Calculations on Ni5In2 (space group Cccm) (-3% biaxial strain in the (001) plane) with r²SCAN+rVV10 yield a density of states within about 0.4 eV of the Fermi level of 0.841 states/eV per atom, an energy relative to the unstrained cell of 20.13 meV/atom and a mean in-plane stress, positive in tension of -8.088 GPa. Calculations on calcium lanthanum iridium arsenide (CaLaIr$_{4}$As$_{4}$) (space group No. 123) (ε$_{biax}$ = +3% in the (001) plane) with r2SCAN yield a computed band gap of 0.00 eV. With HSE06, we obtain for Al$_{3}$GaP$_{4}$S$_{12}$Se$_{4}$ (space group No. 1) a computed band gap of 3.10 eV. With r²SCAN+rVV10, we obtain for PdTaF6 (space group Fm-3m) a density of states within about 0.2 eV of the Fermi level of 1.080 states/eV per atom. With LDA, we obtain for indium aluminum sulfide (InAlS$_{2}$) (space group No. 62) (remark: doubtful: it includes the strain energy of another functional's geometry) a formation energy of -0.84 eV per atom. Calculations on scandium tantalum oxide (ScTaO$_{4}$) (space group No. 4) (shear strain of +4.5% between the [100] and [010] directions) with rev-vdW-DF2 (remark: doubtful) yield a hole mass (harmonic mean over directions) of 2.887 m_e. Calculations on fergusonite YNbO4 (space group C2/c) (-0.75% biaxial strain in the (010) plane) with PBEsol yield an energy relative to the unstrained cell of 1.586 meV/atom and a mean in-plane stress, positive in tension of -2.675 GPa. With rVV10, we obtain for NiOF$_{3}$ (space group No. 12) a net magnetic moment of 0.40 μB per atom. With DD-RSH-CAM, we obtain for AgRbK2Cl4 (space group P2/m) a computed smallest direct gap of 6.973 eV and a median energy of the optical transitions of 14.27 eV. With SCAN, we obtain for aluminum gallium selenide (AlGaSe$_{3}$) (space group No. 25) a computed band gap of 1.33 eV. Calculations on CaBiAsO$_{6}$ (space group No. 149) with revTPSS yield a volume of 13.5 Å³ per atom. Calculations on Cs$_{2}$TiClBr$_{5}$ (space group No. 107) with PBEsol yield a mean electron effective mass of 1.82 electron masses. Calculations on Cr2OSBr2 (space group Pmmn) with rVV10 yield a volume of 20.6 Å³ per atom. Calculations on intermetallic Gd$_{9}$ZnGa$_{2}$ (space group No. 65) with SevenNet-0 (machine-learned potential) (remark: without LO-TO splitting) yield a highest zone-center phonon frequency of 118 cm⁻¹. Calculations on Ac$_{2}$HfN$_{2}$S$_{2}$ (space group No. 139) (uniaxial strain ε = +3% along [001]) with HSE06 yield a computed band gap of 1.97 eV. Calculations on zirconium titanium nitride (ZrTiN$_{2}$) (space group No. 12) with PBEsol yield a volume of 10.6 Å³ per atom. Calculations on Sc$_{5}$P$_{4}$S (space group No. 139) (P = 6 GPa) with PET-OMAD-S (machine-learned potential) yield a volume of 16.9 Å³ per atom. With LDA, we obtain for mercury fluoride (HgF) (space group No. 139) (remark: doubtful: it includes the strain energy of another functional's geometry) a formation energy of -1.32 eV per atom. Experimentally, HgF (I4/mmm) has a formation enthalpy of -246.2 kJ/mol (298 K). With PBEsol+DMFT, we obtain for Co4PdCu (space group P-6) (+0.8% uniaxial strain along [11-20]) a largest lasting moment of a d shell in the paramagnet of 1.172 μB, a largest instantaneous moment of a d shell of 1.714 μB and a mass enhancement of the quasiparticles of 3.042. Calculations on intermetallic Cr$_{6}$IrRh (space group No. 200) (ε$_{biax}$ = +2% in the (001) plane) with PET-OMat-S (machine-learned potential) yield a volume of 12.8 Å³ per atom. Calculations on HfSnS4 (space group C2/m) with HSE06+D3(BJ) yield a computed band gap of 0.91 eV. Calculations on PtCoGeSi (space group No. 99) (cell parameters taken from PtTiGeSi) with rSCAN yield a mean Fermi velocity of 2.573 10⁵ m/s and a largest spin moment on one atom of 0.980 μB. With LDA, we obtain for intermetallic Ru$_{7}$Pt (space group No. 42) a density of states within about 0.2 eV of the Fermi level of 0.852 states/eV per atom. Calculations on GeSe$_{2}$ (space group No. 122) (ε$_{biax}$ = +1.6% in the (001) plane) with rVV10 (remark: doubtful: it relaxed to a cell whose proportions differ from the given one's by over 8%) yield a hole mass (harmonic mean over directions) of 0.349 m_e, an energy relative to the unstrained cell of 0.373 meV/atom and a mean in-plane stress, positive in tension of 0.174 GPa. Calculations on C$_{13}$H$_{9}$BrN$_{2}$O$_{2}$Se (space group No. 14) with rVV10 yield a mean electron effective mass of 4.96 electron masses. With revPBE0, we obtain for Cu2HgZrS2Te2 (space group C2) (-0.75% uniaxial strain along [001]) a computed band gap of 1.67 eV. Calculations on zinc selenide (ZnSe) (space group No. 194) with r2SCAN yield a density of states within about 0.2 eV of the Fermi level of 0.077 states/eV per atom and an energy relative to the P63mc (form 1) structure of 331.0 meV/atom. With SevenNet-l3i5+D3(BJ) (machine-learned potential), we obtain for CIN (space group Pmmn) (remark: doubtful: it relaxed to a cell whose proportions differ from the given one's by over 8%) a lowest optical phonon at the zone centre (negative if imaginary) of 33.88 cm⁻¹. Calculations on Ga$_{3}$Al$_{2}$P$_{4}$Sb (space group No. 44) with GFN1-xTB (tight binding) yield a shear modulus (Hill average) of 28.80 GPa, a Young's modulus (Hill average) of 75.85 GPa, a Poisson's ratio (Hill average) of 0.317, a Vickers hardness (empirical estimate) of 4.348 GPa, a longitudinal speed of sound in a polycrystal of 5.399 km/s and a transverse speed of sound in a polycrystal of 2.794 km/s. Calculations on In$_{2}$TeSe (space group No. 69) with HSE06 yield a formation energy of -0.44 eV per atom. Calculations on intermetallic CoPdTi$_{2}$ (space group No. 6) with vdW-DF-cx yield a density of states within about 0.2 eV of the Fermi level of 0.907 states/eV per atom and a mean Fermi velocity of 2.343 10⁵ m/s. With rVV10, we obtain for C$_{2}$H$_{6}$N$_{4}$Se$_{2}$ (space group No. 14) (P = 4.5 GPa) (remark: doubtful) a hole mass (harmonic mean over directions) of 1.264 m_e.